First-principles data

- MoBr4 + SiCl3 → MoBr3 + SiBrCl3 reaction with all species adsorbed on the Si-terminated (112) surface of the tetragonal phase of MoSi2: optB88-vdW//rev-vdW-DF2 (remark: the same calculation in rev-vdW-DF2 missed its lab check; close to its periodic image, so may depend on the cell's size; further bonds break past the saddle) reaction barrier referenced to the separately adsorbed reactants 1.42 eV